Calculated properties

According to DFT-r2SCAN, MnAu3(100) surface in I4/mmm, no. 139 (8.0-Å-thick slab) has a spin polarisation in the vicinity of the Fermi level of -35.61 % and a maximum local spin moment of 4.548 Bohr magnetons.

At the DFT-PBEsol level, a chlorine substitutional on fluorine (Cl_F) in Fr2CuF6 in Fm-3m, no. 225 (1 out of 24) shows a spin polarisation in the vicinity of the Fermi level of 71.38 %, a total spin moment per cell of 4 Bohr magnetons and a maximum local spin moment of 0.541 Bohr magnetons.

At the DFT-r2SCAN level, a manganese substitutional on tin (Mn_Sn) in D019 Ti3Sn (x_Mn = 16.7%) shows a spin polarisation in the vicinity of the Fermi level of -0.61 %, a total spin moment per cell of 3.514 Bohr magnetons and a maximum local spin moment of 3.869 Bohr magnetons.

According to DFT-r2SCAN, neutral antisite cobalt on the gold sublattice (Co_Au) in Sr2CoAuN in P4/mmm, no. 123 (periodic cell with 30 atoms) (remark: doubtful) has a spin polarisation in the vicinity of the Fermi level of -29.10 %, a total spin moment per cell of 3.456 Bohr magnetons and a maximum local spin moment of 1.948 Bohr magnetons.

At the DFT-r2SCAN level, neutral antisite bismuth on the tin sublattice (Bi_Sn) in Fe2SnBiO6 in R3, no. 146 (periodic cell with 40 atoms) (remark: not the ground state) shows a spin polarisation in the vicinity of the Fermi level of -99.98 %, a total spin moment per cell of 37 Bohr magnetons and a maximum local spin moment of 3.932 Bohr magnetons.

According to DFT-r2SCAN, Co3Ag(11-20) surface in P-6m2, no. 187 (5.2-Å-thick slab) (remark: doubtful) has a spin polarisation in the vicinity of the Fermi level of -54.22 %.

According to DFT (LDA), Ni substituting for Cr in CrTiWN3 in P3m1 (1 in 4) (remark: doubtful: the result may owe much to the strain of another method's geometry) has a spin polarisation in the vicinity of the Fermi level of 28.56 %, a total spin moment per cell of 5.32 Bohr magnetons and a maximum local spin moment of 1.511 Bohr magnetons.

According to DFT-PBEsol, Mg4MnPd5 in P4/mmm (remark: not the ground state) has a spin polarisation in the vicinity of the Fermi level of -12.97 % and a maximum local spin moment of 3.886 Bohr magnetons.